Simulation summary

crystal  space group  method  calculated band gap [eV]
MgIrAs₂Se₆  No. 4  r2SCAN+rVV10  0.93
Al₂ZrO₅  No. 15  HSE06 hybrid DFT  5.10
HfTi₂Ge₃F₁₈  No. 2  HSE06 hybrid DFT  5.17
MgMo₃Co₄Ge₄  No. 121  HSE06 hybrid DFT  0.70